Computed values

RbScZnBrCl5 (P1); B1WC (remark: doubtful: it includes the strain energy of another functional's geometry); enthalpy of mixing ΔH_mix from the P312 end members RbScZnBr6 and RbScZnCl6: 0.096 meV per atom
triclinic RbScZnBr3Cl3 (P1, #1); r²SCAN+rVV10; enthalpy of mixing ΔH_mix from the P312 end members RbScZnBr6 and RbScZnCl6: -1.942 meV per atom